First-principles data

With rev-vdW-DF2, we obtain for WSSe (space group P-3m1) a ΔE relative to the P3m1 configuration of -0.058 meV per atom.